Within LAK on r2SCAN geometries, an O atom (bonded to 2 In and 1 Ga at 1.86 to 2.14 Å) in amorphous InGaZnO4 of low density (4.75 g/cm³) (defect-free, quenched sample 1) (remark: such values missed their lab check; a learned potential made the glass) is found to have a NQCC C_Q for ¹⁷O of 4.67 MHz.

Within r2SCAN, an O atom (bonded to 3 Ga; 2.85 Å from the defect) at an O vacancy holding two H (charge +2; as one H on metal and a hydroxyl; the missing O was bonded to 1 In, 1 Ga and 2 Zn; nearest metals Ga at 1.7 Å, Zn at 2.1 Å, Zn at 2.3 Å, In at 2.8 Å and Ga at 3.5 Å) in a-InGaZnO (In:Ga:Zn = 1:3:2) (remark: such values missed their lab check; a learned potential made the glass) is found to have a NQCC C_Q for ¹⁷O of 6.23 MHz and a η (EFG) of 0.41.